Calculated properties

According to r²SCAN+rVV10, the (010) surface of BaAu2SiTe4 [I222] has a surface energy of 0.29 J/m².
According to r²SCAN+rVV10, the (113) surface plane of Ag3Mg2AuGe2Te8 [P-4, tetragonal] (remark: may be polar) has a surface energy of 0.47 J/m².
According to r2SCAN, the (010) surface plane of Ga2Se5 [P21212, orthorhombic] has a surface energy of 0.05 J/m².
According to r2SCAN, the (001) surface plane of Pt5BeSi2 [P4/nmm, tetragonal] has a surface energy of 1.32 J/m².
According to r²SCAN+rVV10, the (20-23) surface plane of Ca2PtInGaAs3 [P-6m2, hexagonal] has a surface energy of 1.00 J/m².
At the r2SCAN level, the (11-20) surface plane of MgSi7C7 [P3m1, trigonal] shows a surface energy of 2.87 J/m².
At the r²SCAN+rVV10 level, the (021) surface plane of Cu2CdGeTe3S [Cm, monoclinic] (remark: may be polar) shows a surface energy of 0.52 J/m².
At the r2SCAN level, the (100) surface plane of RbAg2Au3 [Cmmm, orthorhombic] shows a surface energy of 0.71 J/m².
At the PBEsol level, the (013) surface plane of Mo6B5 [Amm2, orthorhombic] shows a surface energy of 3.27 J/m².
At the r2SCAN level, the (22-43) surface plane of Zr8Tc [R-3, rhombohedral] shows a surface energy of 1.74 J/m².
At the r2SCAN level, the (110) surface plane of zinc diarsenide [C2/c, monoclinic] shows a surface energy of 0.58 J/m².
At the r2SCAN level, the (001) surface of Dy5Ga2Sn9 [Immm] shows a surface energy of 0.82 J/m².
According to r2SCAN, the (10-11) surface plane of La2Pd15Au2 [R-3m, rhombohedral] has a surface energy of 1.43 J/m².
According to PBEsol, the (10-13) surface of TiNbB4 [P6/mmm] has a surface energy of 3.25 J/m².
According to r²SCAN+rVV10, the (10-11) surface of Cu3AsS3 [R3c] has a surface energy of 0.48 J/m².
At the r2SCAN level, the (110) surface plane of Sc3InO6 [Pcca, orthorhombic] shows a surface energy of 1.38 J/m².